DFT results

[PET-MAD-S 1.6 (machine-learned potential)] trigonal MgGeSe2 (space group P3m1): elastic modulus C11 = 55.43 GPa, elastic modulus C12 = 56.71 GPa, elastic modulus C13 = 18.22 GPa, elastic modulus C33 = 85.04 GPa, elastic modulus C44 = 21.47 GPa
[MACE-MPA-0 (machine-learned potential)] Au3Ag2Cu2Sn2 (space group P3m1): elastic modulus C11 = 112.6 GPa, elastic modulus C12 = 90.92 GPa, elastic modulus C13 = 68.76 GPa, elastic modulus C33 = 106.8 GPa, elastic modulus C44 = 1.71 GPa
[SevenNet-l3i5 (machine-learned potential)] cubic CuZnAs (space group F-43m): elastic modulus C11 = 73.98 GPa, elastic modulus C12 = 73.98 GPa, elastic modulus C44 = 17.95 GPa
[PBEsol] RbKO (space group P4/nmm) (remark: doubtful: the cell is unstable against strain in DFT): elastic modulus C11 = 33.55 GPa, elastic modulus C12 = 7.67 GPa, elastic modulus C13 = 16.64 GPa, elastic modulus C33 = 51.53 GPa, elastic modulus C44 = -37.74 GPa